First-principles data

Within DFT-PBEsol, Ge3 O8 Pb1 (#12) is found to have a volume per atom of 10 Å^3/atom.
Within DFT-r2SCAN, As3 Ga7 N1 P3 (#160) (at 1.5 GPa) is found to have a lattice parameter a of 3.819 Å, a c-axis length of 65.44 Å, a D$_{calc}$ of 4.940 g/cm³, an average nearest-neighbor distance of 2.287 Å, a minimum first-shell distance around P of 2.339 Å and a largest P–ligand distance in the first coordination shell of 2.346 Å.
Sc2TaNbO8 (Pnc2) (at 8 GPa) was studied in DFT-r2SCAN, where its volume per atom equals 11 Å^3/atom.
In3AuAl3Ge2 (P-62m) (+2.4% biaxial strain in the (10-10) plane, other dimensions held) was studied in MS1, where its near-Fermi-level density of states (DOS, window half-width ≈ 0.2 eV) equals 0.391 states/eV per atom.
Within GAM, Ag1 Cs5 O2 Te1 (#123) is found to have a modulus of rigidity (Hill average) of 5.98 GPa, a VRH-averaged elastic modulus E of 15.87 GPa, a C$_{11}$ of 26.04 GPa, a C$_{12}$ of 7.84 GPa and a C$_{13}$ of 11.76 GPa.
Ba1 Ir1 O6 Rh1 (#149) (at 4 GPa) was studied in MACE-MPA-0 (machine-learned potential), where its volume per atom equals 15 Å^3/atom.
Within PET-OMat-S (machine-learned potential), Ba2 In1 P1 Sb1 (#11) is found to have a heat of formation of -0.8 eV per atom.
Hg4 Mg1 Se1 Te4 (#44) was studied in HISS+SOC, where its average electron effective mass equals 0.05 mₑ.